Calculated properties

At the DD-r²SCAN level, P_Si–V_Si in low quartz (SiO₂) (spin state with total moment 1 μB for defect charge 0 and 0 μB for defect charge -1, metastable form of the defect at charge 0) shows a transition level above valence band (0/-1) of 3.64 eV and a transition level below conduction band (0/-1) of 6.94 eV. According to r²SCAN + one-dimensional multiphonon theory with HSE06 coupling, Au on Ga's site in CuAu-I ordered InGaAs2 in P-4m2 (net spin 0 μB at charge 0 and 1 μB at charge -1) (remark: the spin is unsure; other routes probably dominate; depends on where the coupling is taken; such values missed their lab check badly, and real capture can be far faster) has a direct multiphonon capture cross-section at 300 K (electron capture at charge 0) of 9.9e-19 cm². According to HSE06 on r²SCAN+rVV10 geometries, a freestanding Hf₀.₅Zr₀.₅O₂ membrane with (001) faces and 6 cation layers, derived from the polar oIII polymorph (Pca2_1) (after uptake of 1 HCl on each of the two surfaces of a 26 Å² cell, polar axis [001], Hf and Zr occupying alternate planes, face polarity assigned from the original cut) (remark: not checked against measurements; the film left that phase as it relaxed, and what it became depends on the search; sensitive to the arrangement of H; the k-mesh can miss a band edge) has an ionisation energy (polarization's negative face) of 8.19 eV and an electron affinity (polarization's negative face) of 3.22 eV. At the HSE06 ΔSCF on r²SCAN geometries level, an In atom (neighbours O at 2.06, 2.08, 2.10, 2.15 and 2.26 Å; nearest metal Zn at 3.05 Å; 2.67 Å from the defect) at interstitial H (charge +1; as a hydroxyl; nearest metals Zn at 2.5 Å, In at 2.6 Å, In at 2.7 Å, Zn at 2.9 Å and In at 3.1 Å) in amorphous In-Ga-Zn oxide (In:Ga:Zn = 2:1:2) (remark: not checked against measurements; a learned potential made the glass; without the cell's charged background, about 0.2 eV higher per unit of positive charge) shows a core-level In 3d binding-energy shift (relative to its element's mean in the defect-free film) of 0.13 eV. According to r²SCAN+rVV10, Si₂Cl₆ adsorbate on the (010) face of fluorinated β-Ga₂O₃, 2.9 terminal F/nm² and 8.7 bridging F/nm² (associative (non-dissociative) adsorption at 0.73 nm⁻²) (remark: the surface is metastable, as it has a lower form) has a shortest bond from adsorbate Cl to surface Ga of 2.42 Å, a shortest bond from adsorbate Si to surface F of 1.76 Å, a largest change in Si-Cl bond length on adsorption of 0.197 Å and a largest change in Si-Si bond length on adsorption of 0.025 Å. At the HSE06-D3(BJ)//r²SCAN+rVV10 level, the etch step (*C)SiF3 + HF(g) → *CH + SiF4(g) (HF breaking the last Si-C back bond; once the site has reacted with 2 HF) on 4H-SiC(0001), with one H on each top Si atom (0.98 nm² cell) (remark: on the hexagonally stacked one of this polytype's two terraces) shows a calculated gap of the thin slab with its surface states (before the step) of 3.42 eV, a highest occupied level of the slab (before the step, relative to vacuum) of -6.87 eV and a lowest unoccupied level of the slab (before the step, relative to vacuum) of -3.46 eV. At the binary-encounter-Bethe (BEB) theory on G0W0 levels//ωB97X-D3(BJ) level, gaseous AsEt (name: ethylarsenic) (remark: not checked against measurements) shows a total electron-impact ionization cross section at 10 eV of 0.350 Å², a total electron-impact ionization cross section at 12 eV of 1.12 Å², a total electron-impact ionization cross section at 15 eV of 2.44 Å², a total electron-impact ionization cross section at 20 eV of 4.89 Å², a total electron-impact ionization cross section at 30 eV of 8.12 Å² and a total electron-impact ionization cross section at 50 eV of 10.3 Å². According to r²SCAN on HSE06 geometries, Ca on Hf's site in monoclinic HfO2 in P21/c (charge -1, spin 1/2, about C1 symmetry) (remark: this charge is never the stable one) has a net spin on all the Ca atoms of 0.00 electrons, a net spin on all the Hf atoms of -0.04 electrons and a net spin on all the O atoms of 1.04 electrons.